Computed values

With r2SCAN meta-GGA, we obtain for half-Heusler MgCuBi a dω/dP of the highest-frequency phonon of 6.4 cm-1/GPa, a Grüneisen parameter of the highest-frequency mode of 2.16, a minimum mode Grüneisen parameter γ_min (ω ≥ 50 cm-1) of 2.16 and a bulk modulus B of 64 GPa. Calculations on MgMn₂F₆ (space group P4₂/mnm, #136) (temperature: 300 K) with r2SCAN+U yield a frequency below which phonons contribute 50% of κ_L of 76 1/cm and a frequency below which phonons contribute 90% of κ_L of 203 1/cm.